Calculations on a (210)-oriented cubic AgO<sub>3</sub>W surface in No. 221 with DFT (r2SCAN) yield a surface energy per unit area of 1.0 J/m².
Calculations on the (100) surface of SnTe3 in P21 with DFT (r2SCAN) yield a surface energy per unit area of 0.1 J/m².
With DFT (r2SCAN), we obtain for a (001)-oriented tetragonal BaCu<sub>2</sub>Te<sub>2</sub> surface in No. 139 (same facet, different termination) (remark: may be polar) a surface energy per unit area of 1.1 J/m².
Calculations on a (11-20)-oriented rhombohedral Cu<sub>3</sub>Po<sub>3</sub>SeTa surface in No. 160 with DFT (r2SCAN) yield a surface energy per unit area of 0.5 J/m².
Calculations on a (10-11)-oriented WC-type BRu surface with DFT (r2SCAN) yield a surface energy per unit area of 3.0 J/m².
With DFT (r2SCAN), we obtain for a (100)-oriented tetragonal HgMgN<sub>4</sub>Si<sub>2</sub> surface in No. 82 a surface energy per unit area of 2.6 J/m².
Calculations on a (10-11)-oriented rhombohedral O<sub>12</sub>Sc<sub>2</sub>Sr<sub>3</sub>Te<sub>2</sub> surface in No. 148 with DFT (r2SCAN) yield a surface energy per unit area of 1.4 J/m².
With DFT (r2SCAN), we obtain for a (001)-oriented orthorhombic CaNb<sub>2</sub>O<sub>4</sub> surface in No. 63 a surface energy per unit area of 1.2 J/m².
Calculations on a (110)-oriented cubic Be<sub>2</sub>SiTa<sub>3</sub> surface in No. 227 with DFT (r2SCAN) yield a surface energy per unit area of 2.5 J/m².
Calculations on the (10-10) surface of LiCuAl in P-3m1 with DFT (r2SCAN) yield a surface energy per unit area of 0.9 J/m².
With DFT (r2SCAN), we obtain for a (210)-oriented cubic CuS<sub>2</sub> surface in No. 205 a surface energy per unit area of 0.4 J/m².
Calculations on a (100)-oriented monoclinic Ba<sub>16</sub>GdO<sub>40</sub>Sc<sub>15</sub> surface in No. 6 with DFT (r2SCAN) yield a surface energy per unit area of 0.9 J/m².
With DFT (r2SCAN), we obtain for a (20-21)-oriented hexagonal Fe<sub>3</sub>GaGe<sub>2</sub> surface in No. 191 a surface energy per unit area of 1.6 J/m².
Calculations on a (120)-oriented tetragonal Ga<sub>7</sub>InMg<sub>4</sub>Te<sub>16</sub> surface in No. 81 with DFT (r2SCAN) yield a surface energy per unit area of 0.5 J/m².
Calculations on a (331)-oriented cubic Fe<sub>2</sub>MnSi surface in No. 225 with DFT (r2SCAN) yield a surface energy per unit area of 2.5 J/m².
With r2SCAN+rVV10, we obtain for the (010) surface of Ir2Sb2TeS in P21 a surface energy per unit area of 1.0 J/m².
Calculations on a (10-1)-oriented monoclinic BCLa<sub>2</sub> surface in No. 12 with DFT (r2SCAN) yield a surface energy per unit area of 0.8 J/m².
Calculations on a (100)-oriented half-Heusler IrSbZr surface with r2SCAN+rVV10 yield a surface energy per unit area of 2.2 J/m².
With DFT (r2SCAN), we obtain for a (11-2)-oriented triclinic Ba<sub>24</sub>I<sub>29</sub>LiSb<sub>6</sub> surface in No. 1 (remark: may be polar) a surface energy per unit area of 0.2 J/m².
Calculations on the (201) surface of BaMn(PO4)2 in C2/m with r2SCAN+U yield a surface energy per unit area of 0.8 J/m².
Calculations on the (111) surface of Nb15Mn16Be in Fm-3m (no spin) with DFT (r2SCAN) yield a surface energy per unit area of 3.2 J/m².
Calculations on the (13-1) surface of Ta3GaGe5 in C2 with DFT (r2SCAN) yield a surface energy per unit area of 1.7 J/m².
Calculations on a (131)-oriented orthorhombic As<sub>2</sub>Ga<sub>4</sub>O<sub>9</sub> surface in No. 66 with DFT (r2SCAN) yield a surface energy per unit area of 0.9 J/m².
With DFT (r2SCAN), we obtain for a (101)-oriented monoclinic CaF<sub>2</sub>KNSr surface in No. 11 a surface energy per unit area of 0.5 J/m².
Calculations on the (010) surface of Cu5Nb4O12 in C2/m with DFT (r2SCAN) yield a surface energy per unit area of 0.8 J/m².
With DFT (r2SCAN), we obtain for a (010)-oriented triclinic Ge<sub>2</sub>Na<sub>3</sub>S<sub>8</sub>Y<sub>7</sub> surface in No. 1 a surface energy per unit area of 0.7 J/m².
With DFT (r2SCAN), we obtain for a (-111)-oriented triclinic Ba<sub>6</sub>O<sub>26</sub>Sr<sub>6</sub>Tl surface in No. 2 (remark: may be polar) a surface energy per unit area of 0.6 J/m².
Calculations on a (11-20)-oriented rhombohedral B<sub>6</sub>Ba<sub>3</sub>Ca<sub>2</sub>N<sub>12</sub>Na<sub>2</sub>Sr<sub>3</sub> surface in No. 166 with DFT (r2SCAN) (remark: may be polar) yield a surface energy per unit area of 1.1 J/m².
With DFT (PBEsol), we obtain for a (001)-oriented orthorhombic GeTi surface in No. 62 a surface energy per unit area of 1.5 J/m².
Calculations on the (001) surface of GaVO4 in C2/m with DFT (r2SCAN) yield a surface energy per unit area of 0.3 J/m².
With DFT (PBEsol), we obtain for a (170)-oriented orthorhombic BNbW<sub>2</sub> surface in No. 63 a surface energy per unit area of 3.5 J/m².
With DFT (r2SCAN), we obtain for a (331)-oriented Heusler AlIr<sub>2</sub>Mn surface in No. 225 a surface energy per unit area of 2.5 J/m².